Calculated properties

compound  space group  case  functional  remark  surface energy per unit area [J/m²]
(110) Ni5Si2 surface  Cccm  nonmagnetic calculation  r²SCAN  -  1.95
(01-18) Hg2In2Te surface  R-3m  -  r2SCAN+rVV10  -  0.49
(103) Cu4Se3Tl surface  P4/mmm  -  r²SCAN  perhaps lowered by a distortion  0.23
S phase (Al2CuMg)  -  (170) slab  r²SCAN  -  1.14
CuAl8  I4/mmm  (110) surface  r²SCAN  -  1.09
SrAlTaO5  C2/c  (100) surface  r²SCAN  -  1.15
(10-14) HfLaN2 surface  R-3m  -  r²SCAN  -  1.10
(121) As16CuSn8Zn7 surface  I-4  -  r²SCAN  -  0.77
(110) kesterite AgCuSe4SnZn surface  -  -  r²SCAN  may be polar  0.43
(111) O15P4Ta2 surface  P2_1  -  r²SCAN  -  0.87
Ti2AuBe2  P4/mbm  (111) surface  r²SCAN  -  2.41
LaNb3O9  P21/m  (10-1) surface  r²SCAN  -  0.52
(11-1) O48SbSr8Ta15 surface  P1  -  r²SCAN  -  1.13
(10-12) CSiTi2 surface  P6_3/mmc  -  GGA-PBEsol  -  2.57
CuMgP2O7  P-1  (012) surface  r2SCAN+U+rVV10  -  0.98
(101) GeLi2PbS4 surface  I-42m  -  r²SCAN  may be polar  0.83
perovskite NaSbO3  Pnma  (121) surface  r²SCAN  -  1.41
(10-2) O8SnTi3 surface  P2/m  -  r²SCAN  -  0.87
(201) P4Sc3Th surface  Cmmm  -  r2SCAN+rVV10  -  0.97
(110) AgCd2GaS4 surface  I-42m  -  r2SCAN+rVV10  -  0.60
(010) ordered TlSe0.5S0.5 surface  Fmmm  -  r²SCAN  -  0.16
(01-12) skutterudite Ir2Se3Sn3 surface  -  -  r2SCAN+rVV10  may be polar  1.34
Sc5Cu2  C2/c  (20-1) surface  r²SCAN  -  1.45
(011) AlFe3Si5Ta3 surface  Immm  -  r²SCAN  -  2.16